Simulation summary

With RPBE//rev-vdW-DF2, we obtain for the reaction Ru(dmpd)2* + H* → Ru(dmpd)* + Hdmpd* on Ru(10-11) (Hdmpd: 2,4-dimethyl-1,3-pentadiene, dmpd: 2,4-dimethylpentadienyl) (remark: the path may rise further; only an estimate, as no saddle converged) an activation barrier from the separately adsorbed reactants of 1.17 eV.